Calculated properties

crystal, case, method, remark, radial distance R of the 3 nearest N atoms from Pb [angstrom], k_stretch(Pb–N) for the 3 nearest N atoms [eV/Å²], interatomic distance r(Pb–N) to the 4th closest N atom [angstrom], spring constant along the line from lead to the 4th closest nitrogen atom [eV/Å²]
β-silicon nitride, "Pb replacing Si, uncharged", DFT-PBEsol, its small supercell probably lowers the symmetry, 2.04, 15.7, 2.07, 13.9